Computed values

Compound  Case  Functional  Remark  E$_{rel}$ (ref. bulk P42/mnm rutile + free NH$_3$ + free H$_2$O, T = 0 K) [meV per cation]
free-standing TiO$_2$(001) thin film (rutile, P42/mnm, 10 cation layers)  2×2 cell, with 2 × (3 O replaced by 2 N) on each face per 84 Å² cell  PBEsol on r2SCAN+rVV10 geometries  not checked against measurements; these methods wrongly put other TiO2 phases below rutile  780.3